Compound & Symmetry & Case & Theory & Remark & Formation energy [eV] \\
\hline
ordered Si$_{0.5}$Sn$_{0.5}$ & Fmmm & neutral Si vacancy defect, supercell of 32 atoms, under tin-rich conditions & DFT-HSE06 & doubtful: it includes the strain energy of another functional's geometry & 1.63 \\
Ca$_5$As$_4$P$_4$ & C2/m & neutral As vacancy defect, 26-atom supercell, referenced to the pure elements & DFT (LDA) & doubtful: it includes the strain energy of another functional's geometry & 1.86 \\
Ba$_4$IrCuZn$_2$ & P$\bar{6}$m2 & neutral Cu vacancy defect, 32-atom supercell, referenced to the pure elements & PET-OMat-S (machine-learned potential) & - & 0.35 \\
HfNbN$_2$ & P$\bar{6}$m2 & neutral N vacancy defect (next to 3 Hf and 3 Nb), 48-atom supercell, referenced to the pure elements & DFT-PBEsol & - & 3.20 \\
SrScCuTe$_3$ & Cmcm & neutral Cu-on-Te antisite defect (3-fold site), 36-atom supercell, referenced to the pure elements & DFT-HSE06 & doubtful: it includes the strain energy of another functional's geometry & 3.76 \\
Pd$_3$Se$_8$ & R$\bar{3}$ & neutral O in an interstitial position, 44-atom supercell, referenced to the pure elements & MS1 & doubtful: it includes the strain energy of another functional's geometry & -0.08 \\
BaPd6Ge4 & P-6m2 & neutral Ge vacancy (10-fold site), 33-atom cell, from the pure elements & DFT-r2SCAN & - & 1.15 \\
Ru$_2$CuZn$_9$ & P4/mmm & neutral Ru-on-Zn antisite defect (site 4 of 4), 48-atom supercell, referenced to the pure elements & r2SCAN+SOC & doubtful: it includes the strain energy of another functional's geometry & 0.68 \\
SnPt$_3$SSe$_7$ & P3m1 & neutral Pt vacancy defect (site 3 of 3), 48-atom supercell, referenced to the pure elements & OFR2 & doubtful: it includes the strain energy of another functional's geometry & 3.27 \\
LiBa3Nb2O9 & P-3m1 & neutral O vacancy (next to 2 Nb), 45-atom cell, from the pure elements & MACE-MPA-0 (machine-learned potential) & - & 0.04 \\
Ti$_2$IrPtCu$_2$Al$_2$ & P$\bar{4}$m2 & neutral Cu vacancy defect (site 1 of 2), 32-atom supercell, referenced to the pure elements & r2SCAN+SOC & doubtful: it includes the strain energy of another functional's geometry & 0.17 \\
Hf6NO & R-3 & neutral Hf vacancy, 32-atom cell, from the pure elements & DFT-r2SCAN & - & 3.56 \\
ordered Cd$_{0.5}$Hg$_{0.25}$Zn$_{0.25}$Te & Pm & neutral Hg-on-Te antisite defect (next to 1 Cd, 1 Hg and 2 Zn), 32-atom supercell, referenced to the pure elements & DFT-HSE06 & doubtful: it includes the strain energy of another functional's geometry & 2.42 \\
alpha-FeSO$_4$ & - & neutral O vacancy defect (2-fold site), 36-atom supercell, referenced to the pure elements & DFT-HSE06 & doubtful: it includes the strain energy of another functional's geometry & 2.74 \\
Pb5SnS5Te & P3m1 & neutral Li interstitial, 36-atom cell, from the pure elements & DFT-HSE06 & doubtful: it includes the strain energy of another functional's geometry & -0.59 \\
YGa$_6$AlN$_8$ & P$\bar{4}$2m & neutral Al-on-Ga antisite defect (site 2 of 3), 32-atom supercell, referenced to the pure elements & DFT-r2SCAN & - & -1.87 \\
TiRh7 & Fm-3m & neutral Rh-on-Ti antisite, 32-atom cell, Ti-rich & rSCAN & doubtful: it includes the strain energy of another functional's geometry & 3.34 \\
Ti$_7$TaC$_4$ & R3m & neutral Ti vacancy defect (site 3 of 3), 24-atom supercell, referenced to the pure elements & DFT-HSE06 & doubtful: it includes the strain energy of another functional's geometry & 4.87 \\
ScAsTe & P4/nmm & neutral As-on-Sc antisite defect, 24-atom supercell, referenced to the pure elements & DFT-r2SCAN & doubtful & 4.67 \\
Sc$_6$As$_3$PS$_2$ & C2/m & neutral P-on-As antisite defect (site 1 of 2), 36-atom supercell, referenced to the pure elements & SG4 & doubtful: it includes the strain energy of another functional's geometry & -0.26 \\
ordered Sn$_{0.25}$Ge$_{0.1875}$Si$_{0.5625}$ & Pm & neutral Ge vacancy defect (next to 2 Ge, 1 Si and 1 Sn), 32-atom supercell, referenced to the pure elements & DFT-HSE06 & doubtful: it includes the strain energy of another functional's geometry & 2.28 \\
Ti$_3$Mo$_2$Cu & P4/mmm & neutral Ti vacancy defect (next to 8 Mo and 6 Ti), 24-atom supercell, referenced to the pure elements & PET-OMat-S (machine-learned potential) & - & 4.24 \\
vacancy-ordered double perovskite Cs2TeCl6 & Fm-3m & neutral Te-on-Cl antisite, 36-atom cell, from the pure elements & SevenNet-l3i5+D3(BJ) (machine-learned potential) & - & 2.17 \\
ordered Cs$_{0.75}$K$_{0.25}$Cl & Cmmm & neutral Cs vacancy defect (site 1 of 2), 32-atom supercell, referenced to the pure elements & DFT-r2SCAN & - & 5.49 \\